Simulation summary

AlAuAg$_{2}$ (#129) was studied in DFT (r2SCAN), where its principal EFG component V$_{zz}$ at the Al site equals -0.10 ×10²¹ V/m², its asymmetry parameter of the electric field gradient at Al equals 0.00, its magnitude of C$_{Q}$(Al) equals 0.368 MHz and its highest zero-field quadrupole resonance frequency of the Al nuclei equals 0.110 MHz.
Within DFT (r2SCAN), SnCuP$_{2}$ (#122) is found to have a principal EFG component V$_{zz}$ at the Cu site of -0.01 ×10²¹ V/m², a principal EFG component V$_{zz}$ at the Sn site of 0.26 ×10²¹ V/m², an asymmetry parameter of the electric field gradient at Sn of 0.00, a principal EFG component V$_{zz}$ at the P site of -5.50 ×10²¹ V/m² and an asymmetry parameter of the electric field gradient at P of 0.59.
La7BiSb2N2 (I4/mmm) was studied in r2SCAN+rVV10, where its principal EFG component V$_{zz}$ at the Bi site equals -1.74 ×10²¹ V/m², its asymmetry parameter of the electric field gradient at Bi equals 0.00, its magnitude of C$_{Q}$(Bi) equals 17.7 MHz, its highest zero-field quadrupole resonance frequency of the Bi nuclei equals 2.95 MHz, its principal EFG component V$_{zz}$ at the Sb site equals -6.75 ×10²¹ V/m² and its asymmetry parameter of the electric field gradient at Sb equals 0.00.
MgTeO$_{3}$ (#62) was studied in DFT (r2SCAN), where its principal EFG component V$_{zz}$ at the Mg site equals 1.37 ×10²¹ V/m², its asymmetry parameter of the electric field gradient at Mg equals 0.16, its magnitude of C$_{Q}$(Mg) equals 6.57 MHz, its highest zero-field quadrupole resonance frequency of the Mg nuclei equals 1.96 MHz, its principal EFG component V$_{zz}$ at the Te site equals -43.0 ×10²¹ V/m² and its asymmetry parameter of the electric field gradient at Te equals 0.24.